Simulation summary

[DFT (PBEsol)] SnPbO2, two-dimensional structure, +1.5% uniaxial strain along a shortest lattice vector, other dimensions held (remark: doubtful): electron affinity χ = 3.20 eV
[PET-OMat-S (machine-learned potential)] Ge7Si5 (space group #156): E_form = 0.02 eV per atom
[r2SCAN+rVV10] ordered GaTe0.5S0.5 (space group #187), +1.5% biaxial strain in the (0001) plane: strain energy = 3.846 meV per atom, average in-plane stress (tensile positive) = 1.618 GPa
[HSE06 hybrid DFT] defect chalcopyrite Al2CdTe4 (space group #82), +1.5% biaxial strain in the (001) plane: theoretical minimum vertical band gap = 2.573 eV
[LDA (VWN)] NbTaCN (space group #160): mean density of states in a window of roughly ±0.2 eV centred on EF = 0.299 states/eV per atom, Fermi velocity averaged over the Fermi surface = 7.804 10⁵ m/s
[DFT (PBE)] Sr2TaSnO6 (space group P4/mmm), at 3 GPa: volume per atom = 14.0 Å³ per atom
[LAK] AlIn2Sb3 (space group #156), -1% uniaxial strain along [11-20]: strain energy = 0.770 meV per atom, σ_uniaxial (tensile > 0) = -0.669 GPa
[DFT (PBEsol)] anatase-type SnO2, -3% biaxial strain in the (100) plane: static k value = 9.6 [experimental value: unstrained SnO2 (P42/mnm): static permittivity = 9 (ceramic)]
[WC] CoPtFe2 (space group #65): mean density of states in a window of roughly ±0.2 eV centred on EF = 0.886 states/eV per atom, Fermi velocity averaged over the Fermi surface = 3.164 10⁵ m/s, DOS spin polarization near EF = -55.33 %, largest on-site spin moment = 2.686 Bohr magnetons
[r2SCAN+rVV10] VMoP2Br2 (space group #187), on the lattice of MoVP2Cl2: mean density of states in a window of roughly ±0.2 eV centred on EF = 0.869 states/eV per atom
[MACE-MPA-0+D3(BJ) (machine-learned potential)] CaAl2HfO6 (space group P4/mmm): lowest q = 0 optical phonon frequency ν_opt (minus sign if imaginary) = -172.2 cm^-1
[DFT (PBEsol)] AlCo8Ta3 (space group #12): volume per atom = 11.8 Å³ per atom
[r2SCAN+rVV10] NbTaO5 (space group #31): theoretical minimum vertical band gap = 3.283 eV
[SevenNet-l3i5 (machine-learned potential)] ordered Hf0.75Zr0.25Se2 (space group #65): volume per atom = 23.3 Å³ per atom
[DFT (PBEsol)] Ga5Ca (space group #187): E_form = -0.02 eV per atom
[revTPSS] SnZrMg2O6 (space group #87): theoretical minimum vertical band gap = 2.244 eV
[r2SCAN+D3(BJ)] ReNb3S4Se4 (space group #156): volume per atom = 20.3 Å³ per atom
[DFT (PBE)] ScGaO3 (space group R32): theoretical bandgap = 3.65 eV
[DFT (PBE)] Ta6Co8Zn15 (space group Fm-3m): unit-cell edge length a = 11.84 Å
[DFT (PBEsol)] Pd3Co3Fe2 (space group #166), on the lattice of Fe2Co3Ni3: mean nearest-neighbour distance = 2.306 Å, average distance from the Pd site to its 14 nearest neighbors = 2.565 Å
[DFT (PBEsol)] TiLi2SiO5 (space group #129), +1.5% biaxial strain in the (001) plane, other dimensions held: lowest q = 0 optical phonon frequency ν_opt (minus sign if imaginary) = -49.40 cm^-1, relative permittivity εr (electronic contribution, averaged over directions) = 3.589, directionally averaged long-wavelength refractive index = 1.894, optical birefringence (extraordinary minus ordinary) = -0.071
[Stillinger-Weber (force field)] ordered Cd0.25Hg0.75Se0.25Te0.75 (space group #25): volume per atom = 32.2 Å³ per atom
[HSE06 hybrid DFT] ordered Si0.5Ge0.5 (space group #51), -1.6% uniaxial strain along [001]: theoretical bandgap = 0.90 eV [experimental value: Si0.5Ge0.5 (alloy, amorphous): optical gap = 1.45 eV (film, hydrogenated a-Si,Ge:H, about 50 at.% Ge, glow discharge, Tauc plot)]
[PET-OMat-S (machine-learned potential)] ordered Mg0.5Zn0.5Se (space group #166): volume per atom = 20.2 Å³ per atom